Simulation summary

Calculations on Pb on Si's site in diamond cubic Si in Fd-3m (neutral) with HSE06 yield an isotropic on-site force constant of Pb of 12.0 eV/Å².
With RPBE//rev-vdW-DF2, we obtain for *AlFI3 → *AlFI2 + *I on the Al/Ir-terminated IrAl(110) facet (remark: a bond is so stretched that an adsorbate may be little more than its pieces; the saddle has no imaginary mode on a rigid slab; the barrier may be too low, as DFT didn't follow the whole path) an activation energy (E_a) relative to the adsorbed reactant state of 0.02 eV.
With optB86b-vdW, we obtain for a 4-layer stack of H-MoTe2 in AbA BcB CbC AcA stacking (stacking notation starts at the bottom, capitals mark anions) (remark: not checked against measurements) an average electrostatic potential at the atoms of layer 2 relative to those of layer 1 (layers numbered from the bottom) of -44.2 mV, an average electrostatic potential at the atoms of layer 3 relative to those of layer 2 (layers numbered from the bottom) of 0.0 mV and an average electrostatic potential at the atoms of layer 4 relative to those of layer 3 (layers numbered from the bottom) of 44.2 mV.
With HSE06, we obtain for oxygen vacancy (V_O) in amorphous indium gallium zinc oxide with In:Ga:Zn = 3:2:1 (sample mean) (remark: a learned potential made the glass; not checked against measurements; the RPA puts such levels lower in energy) an energy separation E_C − E_T for the +2/0 transition between the lowest-energy sites of the two charge states of -0.19 eV.